r2SCAN+rVV10 run on ScOBr (Pmmn) finished: E_f = -3.08 eV per atom